Calculated properties

* Ba4O11Sc2Ti2 (P4/mmm): DFT (r2SCAN) theoretical energy band gap 1.34 eV
* N2Zn3 (Pnma): DFT (r2SCAN) atomic volume 10.9 Å³ per atom
* Al7Co17Ti8 (Fm-3m): DFT (r2SCAN) bulk modulus 182 GPa
* Mn5Si3-type Zr5Si3 (P63/mcm): DFT (r2SCAN) shear modulus G 89 GPa, modulus of elasticity 218 GPa; vs expt.: Young's modulus 220 GPa
* Ga2SiSe (I-42d), (110) surface: DFT (r2SCAN) E_surf 0.72 J/m2
* Sc2TeSe2 (Immm): r²SCANh theoretical energy band gap 1.56 eV
* Hf2Os2Pd2Ti (I4/mmm): DFT (PBEsol) magnetic moment 0.00 μ_B/atom
* CaMg2N2 (P-3m1): DFT (r2SCAN) ΔHf -0.98 eV per atom
* IrPb (P63/mmc): DFT (PBEsol) bulk modulus 147 GPa
* Ir16O32Sr5 (Cm): DFT (r2SCAN) (remark: the magnetic order is undecided) magnetic moment 0.00 μ_B/atom
* I2SbV (P-3m1): hybrid DFT (HSE06) theoretical smallest valence-to-conduction band separation at the same k-point 1.90 eV
* Cu6Ga4LaO24Rh4Y (P23): DFT (r2SCAN) magnetic moment 0.00 μ_B/atom
* RhAsSe (P21): r²SCAN+rVV10 atomic volume 17.6 Å³ per atom
* Na4Sb3Te8Y (P4332): DFT (r2SCAN) donor level depth EC − ED (hydrogenic model) 2.3 meV, hydrogenic donor radius 45.6 Å, effective static dielectric constant seen by a point charge 66.0
* HgIr5Sn6 (P-3m1): DFT (r2SCAN) mass density 12.66 g/cm^3, decomposition energy ΔEd (compound minus competing phases) 70 meV per atom, cohesive energy 4.81 eV per atom, N(EF) 0.42 per eV per atom
* (20-21)-oriented ordered Ta0.75Nb0.25N surface (P-62m): DFT (r2SCAN) WF 3.98 eV